Computed values

Calculations on TiTaSi₄ (No. 12) with HSE06 yield a computed band gap of 0.00 eV.
Calculations on CaFe2O4-type In₂SrO₄ (uniaxially strained by -1.2% along [001]) with DD-r2SCANH yield a computed band gap of 4.51 eV. As measured, unstrained In2SrO4 (tunnel structure, Pnma) has a band gap of 3.6 eV.
Calculations on antiperovskite SnY₃C with PBEsol+SOC yield a computed band gap of 0.00 eV.
Calculations on CoNiAl2 (P4/mmm) with HSE06 yield a computed band gap of 0.00 eV.